Computed values

Within r2SCAN, SrGeN2O8 [C2/m] (remark: doubtful) is found to have a direction-averaged hole mass mh (harmonic mean) of 1.632 m0.
Within DD-r2SCANH, monoclinic benzene (C6H6) (at 0.5 GPa) is found to have a calculated band-gap energy of 6.91 eV.
C16H8F6O6S2 [P-1] (at 0.5 GPa) was studied in rVV10 (remark: doubtful), where its direction-averaged hole mass mh (harmonic mean) equals 2.658 m0.
Cd2Zn2S3Te [R3m] was studied in HSE06, where its calculated band-gap energy equals 0.53 eV.
face-centered cubic argon (biaxial ε∥ = -0.8%, (111) plane) was studied in r2SCAN+D3(BJ) (remark: doubtful), where its direction-averaged hole mass mh (harmonic mean) equals 2.742 m0.
layered perovskite lanthanum dititanate [P21] was studied in r2SCAN, where its conduction-band effective mass equals 1.55 m0.
CrN [I4/mmm] was studied in PBEsol, where its a-axis length equals 2.884 Å, its length of lattice vector c equals 4.059 Å, its crystallographic density Dx equals 6.493 g/cm^3, its mean NN distance equals 2.029 Å, its shortest Cr–neighbor distance in the first coordination shell equals 2.029 Å and its largest Cr–ligand distance in the first coordination shell equals 2.039 Å. Experiment gives CrN (NaCl type, Fm-3m) a density of 6.1 g/cm³ (X-ray density, X-ray powder diffraction).
ZrSn4S7Se3 [P3m1] was studied in MACE-MPA-0 (machine-learned potential) (remark: doubtful: it includes the strain energy of another functional's geometry), where its ΔHf equals -0.58 eV atom⁻¹.
CuIrCl6 [C2/m] was studied in optPBE-vdW, where its electronic DOS in a window of about ±0.2 eV centered on the Fermi energy equals 1.089 states/eV per atom.
Within GLLB-SC, orthorhombic sodium tetrafluoroborate (-1.2% [001] uniaxial strain) is found to have a calculated minimum vertical band gap of 14.70 eV.
Within WC, Hf2S (dihafnium sulfide) [P63/mmc] (-1.6% [1-100] uniaxial strain) (remark: doubtful) is found to have an electronic DOS in a window of about ±0.2 eV centered on the Fermi energy of 0.515 states/eV per atom.
Within r2SCAN, Hf2VC2N [Imm2] is found to have a ΔHf of -1.13 eV atom⁻¹.